First-principles data

We ran SevenNet-0+D3(BJ) (machine-learned potential) on Rb4HfTe4 [#121] and found that its volume is 54.4 Å³/atom.

We ran PBEsol on ZrCrAl6 [#123] and found that its volume is 15.7 Å³/atom.